DFT results

Al2InYO6 (R32); DFT-PBEsol (remark: doubtful: the cell and its end members may not have kept one structure); mixing energy relative to YAlO3 and InAlO3 in the R-3c structure 12.98 meV atom⁻¹